AlSb (aluminum antimonide) (space group F$\bar{4}$3m, no. 216), Au_Al substitutional defect at a 30° Shockley partial with Sb core, Burgers vector 1/6⟨112⟩, line along ⟨110⟩, glide plane (111), core structure: glide set, with its core atoms paired along the line, one defect per 17.5 Å of line by DFT (r2SCAN) => nearest-neighbor distance of Au in bulk, q = -2 2.67 Å, net charge on the gold atom from Löwdin population analysis, for the bulk defect with total charge -2 0.51 e